DFT results

Formula  System  Theory  Remark  Result
OH-covered SiO<sub>2</sub> (101) surface (α-cristobalite model) with 4.9 (Si-O)3Si-OH groups per nm²  etch step (*O)3SiF + HF(g) → (*O)2SiF2 + *OH (HF breaking the Si-O back bond), 1.63 nm² cell  RPBE//r2SCAN+rVV10  r2SCAN+rVV10 missed its lab check on barriers  activation barrier relative to the adsorbed state 1.59 eV; TS energy relative to separated reactants 1.23 eV; E<sub>b</sub>,rev 0.51 eV
2×1-reconstructed Si(001), otherwise H-terminated  reaction H2O(g) → OH* + H* (dissociative adsorption) at neighbouring atoms of two dimers in one row (bare Si and bare Si), 2.36 nm² cell  HSE06-D3(BJ)//r2SCAN+rVV10  r2SCAN+rVV10 missed its lab check on barriers  activation barrier relative to the adsorbed state 0.10 eV; transition state energy with respect to the isolated reactants -0.59 eV; energy barrier of the reverse step 2.19 eV